Calculated properties

Compound & Symmetry & Case & Functional & Remark & Result \\
\hline
HfNi$_2$Si$_2$ & P4/nmm & point defect Ti$_\text{Hf}$, 1 of 8 replaced & DFT (PBEsol) & - & substitution energy 0.67 eV \\
Cr$_3$Ge$_2$Mo$_3$ & R32 & - & DFT (PBEsol) & - & density of states within about 0.4 eV of the Fermi level 0.685 states/eV per atom; energy of mixing from Cr3Ge and Mo3Ge in the Pm-3n structure 37.96 meV/atom \\
TiGeO4 & I-4m2 & (100) surface, 5.6 Å film & DFT (LDA) & doubtful: it includes the strain energy of another functional's geometry & surface energy 0.96 J/m² \\
CoRh$_2$W & - & (100)-oriented film, film thickness ca. 8 Å, {0001} surface in the underlying hexagonal setting & DFT (LDA) & - & density of states within about 0.2 eV of the Fermi level 1.031 states/eV per atom; spin polarisation near the Fermi level -15.02 %; largest spin moment on one atom 0.749 μB \\
(11$\bar{2}$0) AsC$_2$Hf$_4$Se surface & P$\bar{6}$m2 & thickness t = 6.8 Å & rev-vdW-DF2 & doubtful: it includes the strain energy of another functional's geometry & surface energy 2.44 J/m² \\
(11$\bar{2}$0) CuInSc surface & P6$_3$/mmc & thickness t = 6.7 Å & BEEF-vdW & doubtful & density of states within about 0.2 eV of the Fermi level 0.963 states/eV per atom \\
Au$_2$Ca$_3$Sr$_4$ & C2/m & - & PET-MAD-S 1.6 (machine-learned potential) & without LO-TO splitting & top optical phonon 175 cm⁻¹ \\
hcp Ru & P63/mmc & Cu substituting for Ru, under +1.6% of biaxial strain in the (0001) plane, 6.25% Cu & hybrid DFT (HSE06) & - & density of states within about 0.4 eV of the Fermi level 0.711 states/eV per atom \\
O$_8$Ti$_3$Zr & P$\bar{4}$m2 & neutral point defect V$_\text{Ti}$ (site 2 of 2), 48-site supercell, all Δμ = 0 relative to the elemental phases & optPBE-vdW & doubtful: it includes the strain energy of another functional's geometry & defect formation energy 15.35 eV \\
spodumene (AlLiO$_6$Si$_2$) & - & (001) slab, thickness t = 7.4 Å & HISS & - & electron affinity 2.11 eV \\
Zr2FeSi2 & C2/m & (010) surface, 7.7 Å film & DFT (PBEsol) & - & surface energy 2.66 J/m² \\
(010) AlGa$_2$P$_2$Sb surface & Imm2 & thickness t = 12.0 Å & MVS & - & electron affinity 4.28 eV \\
(10$\bar{1}$1) F$_3$KSn surface & R$\bar{3}$ & thickness t = 10.7 Å & hybrid DFT (HSE06) & - & electron affinity 1.09 eV \\
BaLa$_2$Se$_3$ & P$\bar{3}$m1 & neutral point defect Ba$_\text{La}$, 24-site supercell, all Δμ = 0 relative to the elemental phases & DFT (r2SCAN) & - & defect formation energy 0.06 eV \\
LiRbH2Cl4 & No. 23 & - & DFT (r2SCAN) & - & volume 22.7 Å³ per atom \\
(11$\bar{2}$0) ScSe surface & P6$_3$/mmc & thickness t = 3.7 Å & DFT (r2SCAN) & doubtful: it includes the strain energy of another functional's geometry & surface energy 0.63 J/m² \\